Calculated properties

Compound & System & Method & Remark & Result \\
\hline
gaseous Ta(OEt)5 & name: pentaethoxotantalum & binary-encounter-Bethe (BEB) theory on Hartree-Fock orbitals with an ωB97M-V threshold & not checked against measurements & electron-impact ionization rate coefficient (Maxwellian electrons, kT = 2 eV) 5.9e-16 m³/s \\
gaseous PF5 & name: phosphorus pentafluoride & binary-encounter-Bethe (BEB) theory on G0W0 levels//ωB97X-D3(BJ) & not checked against measurements & electron-impact ionization rate coefficient (Maxwellian electrons, kT = 2 eV) 8.8e-18 m³/s; electron-impact ionization rate coefficient (Maxwellian electrons, kT = 3 eV) 2e-16 m³/s; electron-impact ionization rate coefficient (Maxwellian electrons, kT = 5 eV) 2.8e-15 m³/s; electron-impact ionization rate coefficient (Maxwellian electrons, kT = 10 eV) 2.7e-14 m³/s \\
gaseous TiCpCl2 & name: dichloro(cyclopentadienyl)titanium & binary-encounter-Bethe (BEB) theory on Hartree-Fock orbitals with an ωB97M-V threshold & not checked against measurements & electron-impact ionization rate coefficient (Maxwellian electrons, kT = 2 eV) 5.2e-16 m³/s; electron-impact ionization rate coefficient (Maxwellian electrons, kT = 3 eV) 4.1e-15 m³/s \\
gaseous NbCl4(NEtMe) & name: tetrachloro(ethylmethylamido)niobium & binary-encounter-Bethe (BEB) theory on G0W0 levels//ωB97X-D3(BJ) & not checked against measurements & electron-impact ionization rate coefficient (Maxwellian electrons, kT = 2 eV) 6.3e-16 m³/s; electron-impact ionization rate coefficient (Maxwellian electrons, kT = 3 eV) 5.7e-15 m³/s; electron-impact ionization rate coefficient (Maxwellian electrons, kT = 5 eV) 4e-14 m³/s; electron-impact ionization rate coefficient (Maxwellian electrons, kT = 10 eV) 2.1e-13 m³/s \\
gaseous Rh(MeCp)(cod) & name: (1,5-cyclooctadiene)(methylcyclopentadienyl)rhodium & binary-encounter-Bethe (BEB) theory on G0W0 levels//ωB97X-D3(BJ) & not checked against measurements & electron-impact ionization rate coefficient (Maxwellian electrons, kT = 2 eV) 2.6e-15 m³/s; electron-impact ionization rate coefficient (Maxwellian electrons, kT = 3 eV) 1.5e-14 m³/s; electron-impact ionization rate coefficient (Maxwellian electrons, kT = 5 eV) 7.8e-14 m³/s; electron-impact ionization rate coefficient (Maxwellian electrons, kT = 10 eV) 3.5e-13 m³/s \\
gaseous CuCp(PMe3) & name: (cyclopentadienyl)(trimethylphosphine)copper & binary-encounter-Bethe (BEB) theory on G0W0 levels//ωB97X-D3(BJ) & not checked against measurements & electron-impact ionization rate coefficient (Maxwellian electrons, kT = 2 eV) 1.5e-15 m³/s; electron-impact ionization rate coefficient (Maxwellian electrons, kT = 3 eV) 8.6e-15 m³/s; electron-impact ionization rate coefficient (Maxwellian electrons, kT = 5 eV) 4.5e-14 m³/s; electron-impact ionization rate coefficient (Maxwellian electrons, kT = 10 eV) 2.1e-13 m³/s \\
gaseous HfCpH3 & name: (cyclopentadienyl)trihydridohafnium & binary-encounter-Bethe (BEB) theory on G0W0 levels//ωB97X-D3(BJ) & not checked against measurements & electron-impact ionization rate coefficient (Maxwellian electrons, kT = 2 eV) 6.5e-16 m³/s; electron-impact ionization rate coefficient (Maxwellian electrons, kT = 3 eV) 4.9e-15 m³/s; electron-impact ionization rate coefficient (Maxwellian electrons, kT = 5 eV) 2.9e-14 m³/s; electron-impact ionization rate coefficient (Maxwellian electrons, kT = 10 eV) 1.4e-13 m³/s \\
gaseous La(NHMe)3 & name: tris(methylamido)lanthanum & binary-encounter-Bethe (BEB) theory on G0W0 levels//ωB97X-D3(BJ) & not checked against measurements & electron-impact ionization rate coefficient (Maxwellian electrons, kT = 2 eV) 1.6e-15 m³/s; electron-impact ionization rate coefficient (Maxwellian electrons, kT = 3 eV) 9.1e-15 m³/s; electron-impact ionization rate coefficient (Maxwellian electrons, kT = 5 eV) 4.5e-14 m³/s; electron-impact ionization rate coefficient (Maxwellian electrons, kT = 10 eV) 2e-13 m³/s \\
gaseous IrMe3 & name: trimethyliridium & binary-encounter-Bethe (BEB) theory on G0W0 levels//ωB97X-D3(BJ) & not checked against measurements & electron-impact ionization rate coefficient (Maxwellian electrons, kT = 2 eV) 1.2e-15 m³/s; electron-impact ionization rate coefficient (Maxwellian electrons, kT = 3 eV) 7e-15 m³/s; electron-impact ionization rate coefficient (Maxwellian electrons, kT = 5 eV) 3.5e-14 m³/s; electron-impact ionization rate coefficient (Maxwellian electrons, kT = 10 eV) 1.5e-13 m³/s \\
gaseous Ge(dmae)2 & name: bis(2-dimethylaminoethoxo)germanium & binary-encounter-Bethe (BEB) theory on Hartree-Fock orbitals with an ωB97M-V threshold & not checked against measurements & electron-impact ionization rate coefficient (Maxwellian electrons, kT = 2 eV) 1.1e-15 m³/s; electron-impact ionization rate coefficient (Maxwellian electrons, kT = 3 eV) 6.9e-15 m³/s; electron-impact ionization rate coefficient (Maxwellian electrons, kT = 5 eV) 4e-14 m³/s; electron-impact ionization rate coefficient (Maxwellian electrons, kT = 10 eV) 2.1e-13 m³/s \\
gaseous GeHMeCl & name: chlorohydrido(methyl)germanium & binary-encounter-Bethe (BEB) theory on G0W0 levels//ωB97X-D3(BJ) & not checked against measurements & electron-impact ionization rate coefficient (Maxwellian electrons, kT = 2 eV) 3.6e-16 m³/s; electron-impact ionization rate coefficient (Maxwellian electrons, kT = 3 eV) 2.7e-15 m³/s; electron-impact ionization rate coefficient (Maxwellian electrons, kT = 5 eV) 1.7e-14 m³/s; electron-impact ionization rate coefficient (Maxwellian electrons, kT = 10 eV) 8.3e-14 m³/s \\
gaseous HfCp2(OMe) & name: bis(cyclopentadienyl)(methoxo)hafnium & binary-encounter-Bethe (BEB) theory on G0W0 levels//ωB97X-D3(BJ) & not checked against measurements & electron-impact ionization rate coefficient (Maxwellian electrons, kT = 2 eV) 3e-15 m³/s; electron-impact ionization rate coefficient (Maxwellian electrons, kT = 3 eV) 1.4e-14 m³/s; electron-impact ionization rate coefficient (Maxwellian electrons, kT = 5 eV) 6.6e-14 m³/s; electron-impact ionization rate coefficient (Maxwellian electrons, kT = 10 eV) 2.8e-13 m³/s \\